Within HSE06, a thin (010)-oriented layer of scandium aluminate (slab thickness of about 8 Å, indexed in the ordered cell, Sc atoms nearest the surface replaced with Ga) is found to have a theoretical band gap of 4.48 eV.

A (1 0 0)-oriented surface of CrHf2Si2 (space group P4/mbm, No. 127) (film thickness 16.0 Å) was studied in GGA-PBEsol, where its work function equals 3.87 eV.

Within GGA-PBEsol, AgSrF4 (space group I4/mcm, No. 140) is found to have a formation energy of -2.52 eV per atom.

A neutral Au vacancy in V3Au2 (space group I4/mmm) (25-atom cell) was studied in HSE06, where its density of states within about 0.4 eV of the Fermi level equals 0.572 states/eV per atom.